First-principles data

Calculations on a Pb-on-Ga substitution (Pb_Ga) in β-gallium sesquioxide (charge 0, spin 1/2, on the Ga site with 6 O at a mean 2.00 Å, about Cs symmetry, nucleus: Ga with 4 O at 1.81 to 1.85 Å, 3.44 Å from the atom with the most spin, mean of 2 alike) with DD-PBE0 on HSE06 geometries (remark: this charge is never the stable one; the isotropic part lacks core polarization) yield a Fermi contact term for ⁶⁹Ga of 27.1 MHz and a ⁶⁹Ga anisotropic hyperfine parameter b (A∥ = a + 2b) of 1.92 MHz. Calculations on a defect pair of a Si-on-Ga substitution and a Cd-on-Ga substitution (Si_Ga–Cd_Ga) in hexagonal gallium mononitride (charge +1, spin 1/2, about C1 symmetry, nucleus: Ga with 4 N at 1.93 to 1.97 Å, 5.16 Å from the atom with the most spin) with DD-PBE0 on HSE06 geometries (remark: the isotropic part lacks core polarization) yield a Fermi contact term for ⁶⁹Ga of -19.5 MHz and a ⁶⁹Ga anisotropic hyperfine parameter b (A∥ = a + 2b) of 2.78 MHz. Calculations on Zn on Ga's site next to a vacancy of As in zinc-blende GaAs (F-43m) (charge -1, spin 1/2, about Cs symmetry, nucleus: Ga with 3 As at 2.51 to 2.64 Å and 1 Ga at 2.88 Å, 3.55 Å from the atom with the most spin, mean of 2 alike) with PBEsol on HSE06 geometries (remark: this charge is never the stable one; the isotropic part lacks core polarization) yield a Fermi contact term for ⁶⁹Ga of 221 MHz and a ⁶⁹Ga anisotropic hyperfine parameter b (A∥ = a + 2b) of 6.21 MHz.